a single Mo adatom on Cu(111) with Au in a quarter of its top layer by r2SCAN+rVV10 (remark: not checked against measurements; the added element's arrangement is assumed) -> hopping barrier along the easiest diffusion direction 0.175 eV
a single Ru adatom on two layers of pseudomorphic Ta on Mo(110) by DFT (PBEsol) (remark: not checked against measurements; the added element's arrangement is assumed) -> hopping barrier along the easiest diffusion direction 0.624 eV
Ru adatom on C-covered Ru(0001) (θ = 0.25 ML) by r2SCAN+rVV10 (remark: not checked against measurements; a lower route may have been missed; the adatom is metastable, as it's lower once it enters or rearranges the surface; it may sink or react before it hops; the added element's arrangement is assumed) -> hopping barrier along the easiest diffusion direction 1.012 eV